Computed values

diamond cubic Si (space group Fd-3m), Ag on Si's site, charge +1 / r2SCAN (remark: rough, as its electronic state depends on the k-points) / shortest Ag–Si interatomic distance: 2.41 Å / Ag–Si distance (2nd to 3rd nearest Si atoms): 2.46 Å / Ag–Si distance (4th nearest Si atom): 2.50 Å